DFT results

Task: estimate the PBE0-D3(BJ) result for the gas-phase reaction ZnMe(vinyl) → ZnMe + vinyl (remark: not checked against measurements).
Answer: bond dissociation enthalpy, ΔH_298 324.8 kJ mol⁻¹ and reaction entropy at a temperature of 298 K and a pressure of 1 bar 154 J/(mol K)

Task: estimate the r2SCAN ΔSCF result for a sodium-for-hafnium substitution (NaHf) in monoclinic hafnia (charge -3, atom: O with 2 Hf at 1.94 to 2.02 Å and 1 Na at 2.21 Å, 2.2 Å from the defect) (remark: such values missed their lab check).
Answer: O 1s XPS chemical shift vs. the equivalent site in the defect-free crystal -1.44 eV, O 1s core-level binding energy shift relative to the average over O sites in the perfect crystal -1.68 eV, initial-state contribution to the O 1s core-level shift relative to the same site in the perfect crystal -1.42 eV and final-state contribution to the O 1s core-level shift relative to the same site in the perfect crystal -0.02 eV

Task: estimate the r²SCAN result for a freestanding (100) thin film (t = 1.79 nm) of cubic copper in Fm-3m, cubic (10 atomic layers).
Answer: separation of atomic planes 1 and 2 from the top after relaxation 1.745 Å, separation of atomic planes 2 and 3 from the top after relaxation 1.800 Å and separation of atomic planes 3 and 4 from the top after relaxation 1.797 Å

Task: estimate the a collision-limit estimate on CCSD(T)//PBE0-D3(BJ) result for the gas-phase reaction SnCl2(OMe2) → SnCl2 + Me2O (remark: not checked against measurements).
Answer: maximum possible log10 k∞ at 200 °C, k∞ in s⁻¹ 9.6, maximum possible log10 k∞ at 300 °C, k∞ in s⁻¹ 11.0 and maximum possible log10 k∞ at 400 °C, k∞ in s⁻¹ 11.9